Simulation summary

NiTaN2 [P-6m2] / PET-OMat-S (machine-learned potential) (remark: without LO-TO splitting) / top optical phonon: 545 cm⁻¹